{"compound": "pristine (100) surface of TiN", "system": "H2 adsorbed on a full inhibitor layer of HCOOH (bound by HCOOH → CHO2* + ½ H2; 5.6 per nm²), simulation cell cross-section 1.78 nm²", "method": "r2SCAN+rVV10", "minimum H(molecule)–O(surface) distance [Å]": 2.74, "net Bader charge on the adsorbed molecule [e]": 0.00}
{"compound": "amorphous SiO2 with 4.1 OH per nm²", "system": "reaction O-[C10H23Si]* + HfCl4 → O-HfCl3* + [C10H23Si]Cl at a full inhibitor layer of (dimethylamino)dimethyl(octyl)silane (bound by SiMe2(nOct)(NMe2) + H* → SiC10H23* + C2H7N; 2.8 per nm²), 1.45 nm² cell, gas at 10 Pa", "method": "transition-state theory on ωB97M-V//r2SCAN+rVV10", "remark": "not checked against measurements; an unconfirmed saddle; one patch of a glass that a learned potential made; the slab has a lower form; with estimated vibrations", "common logarithm of the forward reaction rate coefficient (per second, from the adsorbed state) at 250 °C": -6.5}
{"compound": "Ru(0001) (clean surface)", "system": "reaction [C4H9S]* + TiI4 → I* + [C4H9S]TiI3 at a full inhibitor layer of butanethiol (bound by BuSH → C4H9S* + ½ H2; 5.7 per nm²), less one molecule per cell,, simulation cell cross-section 1.57 nm²", "method": "r2SCAN+rVV10", "remark": "not checked against measurements; from a constrained structure, not a true saddle; the products lie above the transition state; the top may be a constrained point on the way into the layer", "saddle-point energy relative to the isolated reactants [eV]": -0.34}
{"compound": "W(110) (clean surface)", "system": "reaction HfCl4 → HfCl3* + Cl* at a full inhibitor layer of butanethiol (bound by BuSH → C4H9S* + ½ H2; 6.1 per nm²), simulation cell cross-section 1.48 nm²", "method": "optB88-vdW//r2SCAN+rVV10", "remark": "not checked against measurements; the top may be a constrained point on the way into the layer", "saddle-point energy relative to the isolated reactants [eV]": 3.61, "ΔETS, inhibited minus uninhibited surface, each at its best site [eV]": 6.05}
{"compound": "hydroxylated hexagonal La₂O₃(0001) (10.0 OH/nm²)", "system": "reaction O-H* + HfCl4 → O-HfCl3* + HCl at a full inhibitor layer of butanethiol (bound by BuSH + OH* → C4H9S* + H2O; 5.8 per nm²), less one molecule per cell,, simulation cell cross-section 1.20 nm²", "method": "rev-vdW-DF2//r2SCAN+rVV10", "remark": "not checked against measurements; from a constrained structure, not a true saddle; the slab has a lower form; the surface has many forms, and lower ones may exist; the true top may be higher", "saddle-point energy relative to the isolated reactants [eV]": 0.24, "ΔE‡ (from the adsorbed state) [eV]": 0.74, "ΔETS, inhibited minus uninhibited surface, each at its best site [eV]": 2.33}
{"compound": "non-crystalline HfO₂ with 6.7 surface OH groups per square nanometer", "system": "reaction C2H5S* + H2O → EtSH + OH* at a full inhibitor layer of ethanethiol (bound by EtSH + OH* → C2H5S* + H2O; 3.3 per nm²), simulation cell cross-section 1.19 nm²", "method": "r2SCAN+rVV10", "remark": "one patch of a glass that a learned potential made; the reference surface relaxed to a lower form; the saddle may be that of another motion", "ZPE correction to the transition-state energy, relative to the separated reactants [eV]": 0.04}
{"compound": "Mo(110) with a (2×1) overlayer of 0.5 ML O in threefold hollow sites", "system": "reaction [C2H6N]* + Ru(EtCp)2 → EtCp* + [C2H6N]Ru(EtCp) (Ru(EtCp)2 = bis(ethylcyclopentadienyl)ruthenium) at a full inhibitor layer of (dimethylamino)trimethylsilane (bound by SiMe3(NMe2) → SiC3H9* + C2H6N*; 1.1 per nm²), 1.82 nm² supercell, gas pressure 10 Pa", "method": "transition-state theory on r2SCAN+rVV10", "remark": "not checked against measurements; a structure isn't fully relaxed; from a constrained structure, not a true saddle; the products lie above the transition state; with estimated vibrations", "log10 A (s⁻¹), reaction from the adsorbed state, 250 °C": 13.5, "common logarithm of the forward reaction rate coefficient (per second, from the adsorbed state) at 250 °C": -17.5}
{"compound": "bare C54 TiSi₂(001) surface", "system": "(benzene)(1,3-cyclohexadiene)ruthenium adsorbed, 1.57 nm² supercell, gas pressure 10 Pa", "method": "transition-state theory on rev-vdW-DF2//r2SCAN+rVV10", "remark": "not checked against measurements; the adsorbed molecule has a nearly broken bond; the slab has a lower form", "log10 of the equilibrium fractional coverage by the intact molecule at 250 °C, ignoring reactions": 0.0}